When a surface Mo atom (bonded to 10 Mo, and to Hf of the adsorbate; 0.1 Å below the adsorbate-free surface's top heavy atom) beside intact adsorbed Hf(OEt)4 on Mo(110) (clean surface) (coverage 0.65 × 10¹⁴ cm⁻²) is calculated with PBEsol ΔSCF on r2SCAN+rVV10 geometries (remark: its lab check passed, but had no case like this), the Mo 3d5/2 BE (vs. EF, one-point calibration to experiment) is 227.40 eV and the Mo 3d5/2 binding energy shift relative to the substrate peak is -0.50 eV.
We ran RPBE//rev-vdW-DF2 on the reaction SiH4* + F* → SiH3* + HF* on Si-terminated TaSi2(10-12) precovered with 15.7 F per nm² (supercell area of 1.53 nm²) (remark: the surface itself rearranges; the layer rearranges into a lower form than its reference; the layer has a lower arrangement that the search missed; the search may have missed a lower arrangement of the layer; may include a further rebuilding of the surface; a lower path, on which other bonds change too, may exist) and found that its reverse activation barrier from the separately adsorbed products is 1.67 eV.
We ran DD-r2SCAN on Ta_{i} in beta-trisilicon tetranitride (P63/m) (M_tot = 1 μ_B at q = 0, M_tot = 0 μ_B at q = -1, metastable state at q = -1) (remark: one charge is never the lowest (negative U); such barriers missed their lab check, and real ones can be far lower) and found that its Eb,n (classical, CC diagram, q = 0 before capture) is 0.16 eV and its Marcus barrier for electron capture in charge state 0 is 0.13 eV.
When a freestanding [111]-oriented nanowire, 0.87 nm in diameter, of cubic ruthenium monosilicide (RuSi) (Pm-3m) (24 atoms/cell, cell formula Ru12Si12, 300 K, I ∥ wire axis) is calculated with RPBE on rescaled r2SCAN geometries (remark: not checked against measurements), the ballistic conductance is 6.85 G₀, the area-normalized ballistic conductance is 0.881 ×10¹⁵ S/m², the per-area ballistic conductance ratio (G/A)/(G/A)_bulk is 1.98 and the bulk-normalized conductivity (CRTA, same τ as bulk) is 0.687.
We ran r2SCAN+rVV10 on Ti_{i} in cubic ordered Mg0.75Cd0.25Te (P-43m) (atomically ordered alloy) and found that its d_min(Ti–Te), q = +3 is 2.72 Å, its d_min(Ti–Te), q = +2 is 3.06 Å, its d_min(Ti–Cd), q = +1 is 2.94 Å and its d_min(Ti–Cd), q = 0 is 2.69 Å.
When the band of the Al-O stretch of OH bonded to two Al (3 modes per cell) at the reacting site after the step O-H* + HfBr4 → O-HfBr3* + HBr on hydroxylated α-Al2O3(0001), with 15.3 bridging OH per nm² (1.4 nm² cell) is calculated with PBEsol (remark: not checked against measurements; the product may have lower forms; less sure, as it couples to atoms that were held), the IR intensity per cell with the field normal to the surface is 5.6 km/mol.
We ran r2SCAN+rVV10 on the band of the twist of SiH2 bonded to three Ir (one mode per cell) at the reacting site before the step SiH3* → SiH2* + H* (earlier: SiH4 dissociates at its bond to H) on bare Ir(111) (1.0 nm² cell) (remark: one H had left the Si atom beforehand, which the equation doesn't show) and found that its relative contribution of the named vibration to the band is 77 %.
We ran DD-PBE0 on HSE06 geometries on C_{i} in diamond-cubic germanium (at the measured lattice, charge +1, spin 1/2, about C2v symmetry, nucleus: C with 3 Ge at 1.86 to 1.95 Å, part of the defect and with the most spin) and found that its isotropic HFCC for ¹³C is 66.9 MHz, its b(¹³C) (where A∥ = a + 2b) is 52.3 MHz and its site spin magnetisation (Voronoi-cell integration) is 0.591 electrons.
We ran r²SCAN on a (0001)-oriented surface of hexagonal zinc monoxide (ZnO) (P63mc) (20.9 Å wurtzite slab, stepped cleavage, 6.48 × 6.48 Å periodic cell, inter-vector angle 60°) (remark: may depend on the slab's thickness) and found that its workfunction (the lower of its 2 distinct values) is 3.69 eV and its workfunction (the higher of its 2 distinct values) is 4.81 eV.
When the transition state of the gas-phase ligand exchange Ir(acac)(CO)2 + AlH(CH3)2 → IrH(CO)2 + Al(acac)(CH3)2 (singlet path, step 2 of 2; acac: acetylacetonate) is calculated with ωB97X-D3(BJ), the magnitude of the imaginary wavenumber is 76 cm^-1, the d(Ir–Al) of the additional bond between the reactants is 2.61 Å, the Ir–Al Mayer BO (additional inter-reactant bond) is 0.41 and the Hirshfeld group charge Q of the atoms originating from the first reactant is 0.09 e.
When the H-transfer step from adsorbed CH3N(CH)CH2CN(CH)CH3 to the Co(0001) surface, CH3N(CH)CH2CN(CH)CH3* → CH3N(C)CH2CN(CH)CH3* + H* is calculated with RPBE//rev-vdW-DF2 (remark: not checked against measurements), the reaction energy with each species adsorbed separately is -0.54 eV.
When BN (P63/mmc) (layered hexagonal structure, in shear on (10-10) along [-12-10], other stresses relaxed) is calculated with r2SCAN+rVV10 (remark: past the first instability in r2SCAN+rVV10), the stiffness of the softest long-wavelength acoustic mode at a shear strain of 3.5% is -7.2 GPa, the stiffness of the softest long-wavelength acoustic mode at a shear strain of 7% is -20.2 GPa, the stiffness of the softest long-wavelength acoustic mode at a shear strain of 14% is -44.9 GPa, the stiffness of the softest long-wavelength acoustic mode at a shear strain of 21% is -65.3 GPa and the stiffness of the softest long-wavelength acoustic mode at a shear strain of 35% is -81.6 GPa.